Formula & Case & Method & Electronic DOS in a window of about ±0.2 eV centered on the Fermi energy [states/eV per atom] & Average Fermi velocity [10⁵ m/s] & Voigt–Reuss–Hill shear modulus [GPa] & VRH-averaged elastic modulus E [GPa] & Elastic stiffness c11 [GPa] & Elastic stiffness c12 [GPa] \\
\hline
rock-salt LaBi & at the lattice parameters of LaSb & GGA-PBEsol & 0.164 & 5.409 & 30.78 & 79.64 & 164.1 & 14.49 \\